Crystal; System; Theory; Remark; Shortest lattice parameter of the pseudocubic cell [Å]; Median of the three pseudocubic lattice parameters [Å]; Maximum pseudocubic lattice parameter [Å]
gadolinium–cerium co-doped tetragonal Hf0.5Zr0.5O2 (P42/nmc), on 12.5% and 6.25% of cation sites respectively, with 3.12% of O sites vacant as compensation; fully relaxed, single Hf13Zr13Gd4Ce2O62 SQS; LDA; "not checked against measurements; the tetragonal cell is distorted, and is tetragonal only on average; nearer to cubic than to tetragonal"; 5.093; 5.103; 5.109
undoped tetragonal HfO2 (P42/nmc) with charge-uncompensated vacancies on 3.12% of O sites; Hf32O62 supercell, zero stress; PBEsol; not checked against measurements; 5.038; 5.038; 5.160
ZrO2:Y,Ge (P21/c monoclinic), Y on 6.25% and Ge on 3.12% of cation sites, compensating vacancies on 1.56% of O sites; fully relaxed, single Zr29Y2GeO63 SQS; PBEsol; not checked against measurements; 5.158; 5.213; 5.314
monoclinic P21/c ZrO2 doped with 12.5% Ti on the cation sites; in-plane lattice fixed to the polar phase's (111) plane at 0% biaxial strain, most stable orientation of this phase, one Zr28Ti4O64 special quasirandom structure; PBEsol; "not checked against measurements; the monoclinic phase is strongly distorted"; 5.050; 5.144; 5.381
silicon-doped Hf0.5Zr0.5O2, antipolar orthorhombic phase (Pbca), dopant concentration 6.25% of cation sites; fully relaxed, single Hf15Zr15Si2O64 SQS; LDA; not checked against measurements; 4.951; 5.010; 5.154
non-polar orthorhombic HfO2 (space group Pbcn) co-doped with 6.25 cat.% In and 6.25 cat.% Ta; fully relaxed, single Hf28In2Ta2O64 SQS; r²SCAN; not checked against measurements; 4.896; 5.220; 5.746
Hf0.5Zr0.5O2:La,Al (P21/c monoclinic), La on 6.25% and Al on 6.25% of cation sites, compensating vacancies on 3.12% of O sites; fully relaxed, single Hf14Zr14La2Al2O62 SQS; PBEsol; not checked against measurements; 5.119; 5.191; 5.286
non-polar orthorhombic HfO2 (space group Pbcn) co-doped with 6.25 cat.% La and 3.12 cat.% Mo; fully relaxed, single Hf29La2MoO64 SQS; r2SCAN+rVV10; not checked against measurements; 4.987; 5.181; 5.636
monoclinic P21/c ZrO2 doped with 12.5% Ti on the cation sites; fully relaxed, single Zr28Ti4O64 SQS; LDA; not checked against measurements; 5.041; 5.144; 5.210
Y/Ti co-doped Hf0.5Zr0.5O2 (6.25/3.12 cat.%, antipolar o-phase, Pbca) with 1.56% of its O sites vacant for charge balance; fully relaxed, single Zr15Hf14Y2TiO63 SQS; r²SCAN; not checked against measurements; 5.053; 5.084; 5.259
t-Hf0.5Zr0.5O2:Ga (P42/nmc) with 18.8% Ga on the cation sublattice and 4.69% charge-compensating V_O on the O sublattice; fully relaxed, single Hf13Zr13Ga6O61 SQS; PBEsol; "not checked against measurements; the tetragonal cell is distorted, and is tetragonal only on average"; 5.027; 5.071; 5.163
antipolar orthorhombic (Pbca) HfO2 with Ti on 6.25% of the cation sites; clamped to the polar phase's (111) plane at -1% biaxial strain, in its own lowest orientation, one quasi-random Hf30Ti2O64 cell; r²SCAN; not checked against measurements; 4.975; 5.033; 5.205
monoclinic (P21/c) Hf0.5Zr0.5O2 with Sc on 6.25% of the cation sites and compensating vacancies on 1.56% of the O sites; clamped to the polar phase's (111) plane at -1% biaxial strain, in its own lowest orientation, one quasi-random Hf15Zr15Sc2O63 cell; PBEsol; "not checked against measurements; the monoclinic phase is strongly distorted"; 5.055; 5.157; 5.348
Hf0.5Zr0.5O2:Al,Ge (P21/c monoclinic), Al on 12.5% and Ge on 6.25% of cation sites, compensating vacancies on 3.12% of O sites; fully relaxed, single Hf13Zr13Al4Ge2O62 SQS; r2SCAN+rVV10; not checked against measurements; 5.079; 5.103; 5.274
tetragonal (P42/nmc) HfO2 with Dy on 18.8% of the cation sites and compensating vacancies on 4.69% of the O sites; stress-free, one quasi-random Hf26Dy6O61 cell; LDA; "not checked against measurements; the tetragonal cell is distorted, and is tetragonal only on average; nearer to cubic than to tetragonal"; 5.060; 5.072; 5.088
undoped tetragonal ZrO2 (P42/nmc) with charge-uncompensated vacancies on 1.56% of O sites; pseudomorphic to the polar phase's (111) plane biaxially strained by +2%, adopting its own minimum-energy orientation, Zr32O63 cell; r²SCAN; "not checked against measurements; the tetragonal cell is distorted, and is tetragonal only on average"; 5.123; 5.130; 5.260
antipolar orthorhombic (Pbca) HfO2 with V on 6.25% of the cation sites and N on 3.12% of the anion sites; stress-free, one quasi-random Hf30V2O62N2 cell; r²SCAN; not checked against measurements; 4.989; 5.052; 5.213
tetragonal (P42/nmc) Hf0.5Zr0.5O2; clamped to the polar phase's (111) plane at -3% biaxial strain, in its own lowest orientation, one quasi-random Hf16Zr16O64 cell; r2SCAN+rVV10; "not checked against measurements; the tetragonal cell is distorted, and is tetragonal only on average"; 5.121; 5.139; 5.355
tetragonal (P42/nmc) Hf0.5Zr0.5O2 with Ti on 12.5% of the cation sites; stress-free, one quasi-random Hf14Zr14Ti4O64 cell; HSE06; "not checked against measurements; the tetragonal cell is distorted, and is tetragonal only on average"; 5.041; 5.057; 5.253
t-phase HfO2 (space group P42/nmc) with 6.25 cation% In and 6.25 cation% Nb; fully relaxed, single Hf28In2Nb2O64 SQS; HSE06; "not checked against measurements; the tetragonal cell is distorted, and is tetragonal only on average"; 5.073; 5.077; 5.217
t-phase ZrO2 (space group P42/nmc) with 6.25 cation% La and 3.12 cation% Mo; fully relaxed, single Zr29La2MoO64 SQS; HSE06; not checked against measurements; 5.114; 5.138; 5.222
t-Hf0.5Zr0.5O2 (space group P42/nmc) with 12.5% Mo on the cation sublattice and 6.25% compensating cation vacancies per cation site; fully relaxed, single Zr14Hf12Mo4O64 SQS; r²SCAN; "not checked against measurements; the tetragonal cell is distorted, and is tetragonal only on average"; 5.078; 5.085; 5.283
t-Hf0.5Zr0.5O2:Er (P42/nmc) with 6.25% Er on the cation sublattice and 1.56% charge-compensating V_O on the O sublattice; fully relaxed, single Hf15Zr15Er2O63 SQS; LDA; not checked against measurements; 5.030; 5.041; 5.088
antipolar orthorhombic (Pbca) ZrO2 with Ca on 3.12% of the cation sites and compensating vacancies on 1.56% of the O sites; clamped to the polar phase's (001) plane at +2% biaxial strain, in its own lowest orientation, one quasi-random Zr31CaO63 cell; PBEsol; not checked against measurements; 4.952; 5.156; 5.364
t-ZrO2:Zn (P42/nmc) with 3.12% Zn on the cation sublattice and 1.56% charge-compensating V_O on the O sublattice; in-plane lattice fixed to the polar phase's (001) plane at -2% biaxial strain, most stable orientation of this phase, one Zr31ZnO63 special quasirandom structure; PBEsol; not checked against measurements; 4.948; 5.146; 5.191
zirconium-doped HfO2 in the monoclinic P21/c structure (75% of cation sites, layer-by-layer filling of adjoining cation planes perpendicular to the ferroelectric phase's a axis); Zr24Hf8O64 supercell, zero stress; r2SCAN+rVV10; -; 5.118; 5.220; 5.281
monoclinic (P21/c) Hf0.5Zr0.5O2 with Mg on 6.25% of the cation sites and compensating vacancies on 3.12% of the O sites; clamped to the polar phase's (001) plane at +2% biaxial strain, in its own lowest orientation, one quasi-random Hf15Zr15Mg2O62 cell; r²SCAN; not checked against measurements; 5.137; 5.157; 5.341
ZrO2 with the monoclinic P21/c structure, Y acceptors on 6.25% of the cation sublattice, O-site vacancies (1.56%) providing charge compensation; in-plane lattice fixed to the polar phase's (001) plane at -2% biaxial strain, most stable orientation of this phase, one Zr30Y2O63 special quasirandom structure; r²SCAN; not checked against measurements; 4.986; 5.190; 5.430
tetragonal (P42/nmc) HfO2 with Y on 12.5% of the cation sites and compensating vacancies on 3.12% of the O sites; stress-free, one quasi-random Hf28Y4O62 cell; r2SCAN+rVV10; the tetragonal cell is distorted, and is tetragonal only on average; 5.102; 5.105; 5.125
lead-doped ZrO2, antipolar orthorhombic phase (Pbca), 9.38% of cation sites doped, 4.69% of oxygen sites vacant as compensation; fully relaxed, single Zr29Pb3O61 SQS; r²SCAN; not checked against measurements; 5.033; 5.171; 5.312
ZrO2:Y (monoclinic P21/c, Y = 12.5% of cations, compensating V_O = 3.12% of O sites, adjacent cation planes ⊥ polar-phase b filled sequentially with Y); Zr28Y4O62 supercell, zero stress; LDA; -; 5.135; 5.196; 5.255
t-phase HfO2 (space group P42/nmc) with 3.12 cation% Lu and 3.12 cation% Nb; fully relaxed, single Hf30LuNbO64 SQS; HSE06; not checked against measurements; 5.062; 5.065; 5.196